Calculated properties

Task: estimate the r2SCAN result for AuNb2 [P4/nmm].
Answer: d_NN(Nb–Au) 2.82 Å and Nb–Nb nearest-neighbor distance 2.86 Å

Q: What does r²SCAN+rVV10 give for C8H11Cl3CuN4O3 [P-1]?
A: The d_NN(O–H) is 0.97 Å, the d_NN(N–H) is 1.03 Å, the d_NN(C–H) is 1.08 Å, the d_NN(C–O) is 1.21 Å, the d_NN(C–N) is 1.32 Å and the d_NN(Cu–N) is 1.98 Å.

Q: What does r2SCAN give for GaIn5Ag [C2/c]?
A: The d_NN(Ag–In) is 2.85 Å and the d_NN(In–Ga) is 2.85 Å.

Q: What does r2SCAN give for NdCsF4 [P4/mmm]?
A: The d_NN(Nd–F) is 2.40 Å and the d_NN(Cs–F) is 2.98 Å.